Simulation summary

Bi2SbAsS6Se2 (space group P1, triclinic) (in the In2SbAsS6Se2 lattice) was studied in TPSSh, where its calculated E_g^dir equals 2.417 eV.
Within PBE0, KAuSe2O8 (space group P-1, triclinic) (in the KAuS2O8 lattice) is found to have a calculated E_g^dir of 4.616 eV and a median optical excitation energy of 10.21 eV.
Within HSE06, CsBe4Bi3 (space group P4/mmm) is found to have a calculated E_g^dir of 0.242 eV.
Within PBEsol, Pb4GaNbO8 (space group Cmmm, orthorhombic) (under 2 GPa) is found to have a calculated E_g^dir of 1.687 eV.
KPH (space group P1) (+1.5% uniaxial strain along [100]) was studied in GW (G0W0 from r2SCAN), where its calculated E_g^dir equals 3.846 eV.
LiNCO (space group R3m, rhombohedral) was studied in QSGW, where its calculated E_g^dir equals 9.045 eV.
Within mBJ, Bi2Si2O7 (space group C2/m, monoclinic) ((001) biaxial strain, ε = +0.5%) is found to have a calculated E_g^dir of 3.517 eV.
Within M05-2X, ordered Sr2Cu2As0.5P0.5Bi (space group P-6m2, hexagonal) is found to have a calculated E_g^dir of 2.559 eV.